DFT results

Q: What does PBEsol give for Ge substituting for In (site 1 of 2) in AgCuIn2Te4 (space group I-4) (1 in 8)?
A: The computed gap between filled and empty levels is 0.000 eV.